Cd3Hg2Te5 (Cm), Sb substituting for Te (site 2 of 5), 1 in 15; DFT-HSE06 (remark: doubtful: it includes the strain energy of another functional's geometry); energy of substitution: 1.83 eV
Sr4Sb2N (I4/mmm); PET-OMat-S (machine-learned potential); mean atomic volume: 31.8 Å3/atom
Pt2Cu (I4/mmm); DFT-PBEsol; mean atomic volume: 13.8 Å3/atom
NbRu3Co2Al4 (P4mm), (110) surface, 4.2 Å film; DFT-r2SCAN; net magnetic moment μ: 0.27 μ_B/atom
In5N2PAs2 (Cm); AM05; density of states N(E) averaged over approximately E_F ± 0.4 eV: 0.045 states/eV per atom
hP6-WB2, (10-10) surface, 7.6 Å film; DFT-PBEsol; work function Φ: 4.45 eV
silver gallium telluride (AgGaTe2) (P21/c), (0 1 0) surface, 8.2 Å film; PET-OMat-S+D3(BJ) (machine-learned potential); specific surface energy: 0.37 J/m^2
RhCo6Ni2Al3 (Fmmm), neutral N interstitial, 36-atom cell; DFT-r2SCAN (remark: doubtful: the cells may differ in a second way, such as a distortion that only some of them made, so their differences needn't come from the stated change); max. displacement of host atoms: 0.261 Å
palladium tin selenide (PdSnSe3) (P21/m); HSE06+D3(BJ); calculated bandgap energy: 0.00 eV
KHfBr3 (P63/mmc); DFT-HSE06; calculated bandgap energy: 0.00 eV
cesium silver iodide (Cs4AgI3) (Cmmm), tellurium incorporated on the iodine sublattice (Te_{I}) (site 2 of 2), 1 in 12; DFT-r2SCAN; calculated widest gap in the density of states around E_F: 2.332 eV; calculated gap between the highest occupied and lowest unoccupied levels: 0.016 eV
calcium silver gallium sulfide (CaAg2GaS4) (I-42m), (1 0 0) surface, 16.9 Å film; DFT-PBEsol; calculated bandgap energy: 0.00 eV